DFT results

Crystal, Symmetry, Functional, Mean distance from the Sc site to its 4 nearest neighbours [Å]
ScBrI2, No. 8, HSE06+D3, 2.681
CuCdScS3, Cm, DFT-HSE06, 2.452